DFT results

| crystal | symmetry | case | functional | remark | ionization potential [eV] |
|---|---|---|---|---|---|
| (100) Ca₂CdAsSb surface | No. 36 | thickness t = 6.6 Å | HSEsol | - | 4.4 |
| (010) Ba₂MnB₂O₆ surface | No. 12 | thickness t = 8.0 Å | HISS | not the ground state | 6.0 |
| ordered SnS₁.₅Te₀.₅ | No. 26 | freestanding sheet, 1L | r2SCAN+D3(BJ) | doubtful | 5.8 |
| Pb2STe | R3m | (11-20) surface, 6.4 Å film | LDA | - | 4.8 |
| (010) LiMgInO₃ surface | No. 44 | thickness t = 8.6 Å | HSEsol | - | 6.3 |
| (100) Mg₃Hf₂TiN₆ surface | No. 12 | thickness t = 19.8 Å | HSE06 | - | 4.4 |
| SbTeCl | No. 156 | freestanding sheet, 2-layer stack | HISS+SOC | doubtful | 7.4 |
| (110) Cs₂KIrF₆ surface | No. 225 | thickness t = 12.8 Å | HSE06 | - | 5.0 |
| (001) KGeTe₃ surface | No. 2 | thickness t = 6.5 Å | LDA | - | 3.9 |
| SiAsS | - | neutral Si vacancy (VSi) in a sheet, 36 atoms per supercell | r²SCAN | - | 5.7 |
| (010) NbVO₅ surface | No. 11 | thickness t = 5.5 Å | PBEsol+U | - | 7.1 |
| AsP | - | freestanding sheet | HSE06 | - | 6.3 |
| LaScO3 | P-6m2 | (11-20) surface, 8.9 Å film | mBEEF | - | 5.1 |
| (112̄0) ThCu₂P₂ surface | No. 164 | thickness t = 4.0 Å | HSE06 | - | 3.7 |
| (001) CsLiPbSe₂ surface | No. 12 | thickness t = 9.8 Å | r2SCAN+rVV10 | - | 4.0 |
| (001) Cs₂CaF₄ surface | No. 139 | thickness t = 22.1 Å | HSE06 | - | 7.3 |
| (010) BiAsS₃ surface | No. 62 | thickness t = 5.7 Å | LDA | - | 5.6 |
| (010) NaPSe₃ surface | No. 12 | thickness t = 15.3 Å | GAM | - | 4.4 |
| Pb4SSe3 | C2/m | (010) surface, 8.6 Å film | PBEsol | - | 4.7 |
| InGa4AlSb6 | Cm | (010) surface, 13.1 Å film | PBEsol | - | 4.7 |
| KHSeO₃ (potassium hydrogen selenite) | No. 2 | (001) facet, thickness t = 11.7 Å | r2SCAN+D4 | - | 5.7 |
| (101̄0) KPbBi surface | No. 186 | thickness t = 4.0 Å | HSE06 | - | 4.3 |
| (010) Ga₃NPSb surface | No. 8 | thickness t = 3.7 Å | r²SCAN | - | 5.6 |
| (100) MgCd₄S₃Te₂ surface | No. 119 | thickness t = 8.6 Å | TM | - | 5.5 |
| (110) SrAgBi surface | No. 216 | thickness t = 10.0 Å | r2SCAN+D3(BJ) | - | 3.8 |
| (100) K₂CaSn₂S₄ surface | No. 12 | thickness t = 6.5 Å | HSE06 | - | 4.6 |
| GaAlSe₃ | - | Ge substitutional on Ga (GeGa) in a sheet, 1 in every 6 substituted | BEEF-vdW | doubtful | 5.3 |
| (100) Cs₂MoOCl₅ surface | No. 107 | thickness t = 3.6 Å | LDA | - | 5.0 |
| CaHgI2 | R-3m | (11-20) surface, 11.0 Å film | HSE06 | - | 6.0 |
| (010) beta-sodium gallate surface | - | thickness t = 7.2 Å | r²SCAN | - | 6.1 |
| (110) ordered Mg₀.₅Hg₀.₅Te surface | No. 122 | thickness t = 13.7 Å | HISS | - | 6.1 |
| Rb2MgCl2Br2 | I4/mmm | (100) surface, 10.0 Å film | r²SCAN | - | 6.0 |